Computed values

In3AlP3Sb (space group Amm2)
functional: PBE
isotropic aggregate V_S: 2.591 km/s
Debye temperature from elastic constants: 285.4 K

TaSi (space group Cmmm, No. 65)
functional: PBE
isotropic aggregate V_S: 2.848 km/s
Debye temperature from elastic constants: 376.2 K

Si2SnGeO8 (space group Cmm2)
functional: PBEsol
isotropic aggregate V_S: 5.111 km/s
Debye temperature from elastic constants: 804.3 K

CoMo2 (space group Fmmm, No. 69)
functional: PBEsol
isotropic aggregate V_S: 2.874 km/s
Debye temperature from elastic constants: 404.8 K

ordered In0.5Al0.5P (space group P3m1, No. 156)
functional: r2SCAN
isotropic aggregate V_S: 3.347 km/s
Debye temperature from elastic constants: 390.4 K

PbCd2S3 (space group Cc, No. 9), ordered Cc structure
functional: MACE-MPA-0 (machine-learned potential)
isotropic aggregate V_S: 1.048 km/s
Debye temperature from elastic constants: 115.4 K

CdInGaS4 (space group P222)
functional: PBEsol+D3(BJ)
isotropic aggregate V_S: 2.109 km/s
Debye temperature from elastic constants: 248.8 K

ordered Sn0.5Ge0.25Si0.25 (space group R3m, No. 160)
functional: RPBE
isotropic aggregate V_S: 2.293 km/s
Debye temperature from elastic constants: 243.1 K

GaAl2P2As (space group Imm2)
functional: PBE
isotropic aggregate V_S: 3.701 km/s
Debye temperature from elastic constants: 438.2 K

PbSi5Ge6 (space group C2)
functional: GFN1-xTB (tight binding)
isotropic aggregate V_S: 2.767 km/s
Debye temperature from elastic constants: 317.0 K

wurtzite SiGe (space group P63mc)
functional: PET-OMAD-S (machine-learned potential)
isotropic aggregate V_S: 3.457 km/s
Debye temperature from elastic constants: 412.7 K

InGa3N4 (space group Cm)
functional: PBEsol
isotropic aggregate V_S: 3.690 km/s
Debye temperature from elastic constants: 529.7 K

SnS2 (space group I-42d, No. 122)
functional: r2SCAN+rVV10
isotropic aggregate V_S: 1.733 km/s
Debye temperature from elastic constants: 191.2 K

Hf2GeSiO8 (space group Cmmm, No. 65)
functional: PBE
isotropic aggregate V_S: 3.997 km/s
Debye temperature from elastic constants: 599.3 K

ST12 Ge
functional: CHGNet 0.3.0 (machine-learned potential)
remark: doubtful: it relaxed to a cell whose proportions differ from the given one's by over 8%
isotropic aggregate V_S: 1.084 km/s
Debye temperature from elastic constants: 133.0 K
experimental value: Ge (Fd-3m): transverse speed of sound = 3.1 km/s (293 K), Debye temperature = 374 K

CsSnClI2 (space group Pmmm)
functional: PBE
isotropic aggregate V_S: 1.175 km/s
Debye temperature from elastic constants: 111.2 K

ZnO (space group P42/mnm, No. 136)
functional: PBE+D3(BJ)
isotropic aggregate V_S: 2.458 km/s
Debye temperature from elastic constants: 355.0 K
experimental value: ZnO (P63mc): transverse speed of sound = 2.73 km/s (303 K); ZnO (wurtzite, P63mc): Debye temperature = 416 K (extrapolated to 0 K)

AlAs
functional: GFN1-xTB (tight binding)
isotropic aggregate V_S: 2.652 km/s
Debye temperature from elastic constants: 317.0 K
experimental value: Debye temperature = 417 K (cubic, 300 K)

ordered AlSb0.5As0.5 (space group P-4m2, No. 115)
functional: LDA
isotropic aggregate V_S: 2.941 km/s
Debye temperature from elastic constants: 330.5 K

Al3PAsSb (space group Cm)
functional: PBE+D4
isotropic aggregate V_S: 3.299 km/s
Debye temperature from elastic constants: 379.7 K

YSc2In2N5 (space group P-1, No. 2)
functional: SevenNet-l3i5 (machine-learned potential)
isotropic aggregate V_S: 3.771 km/s
Debye temperature from elastic constants: 533.9 K

GeSiAs2O (space group Cc, No. 9)
functional: PBEsol
isotropic aggregate V_S: 2.399 km/s
Debye temperature from elastic constants: 287.7 K

ordered PbS0.5Se0.5 (space group Imma, No. 74)
functional: PET-MAD-S 1.6 (machine-learned potential)
isotropic aggregate V_S: 1.785 km/s
Debye temperature from elastic constants: 194.9 K

CSi4 (space group C2/m)
functional: PBEsol
isotropic aggregate V_S: 5.195 km/s
Debye temperature from elastic constants: 686.4 K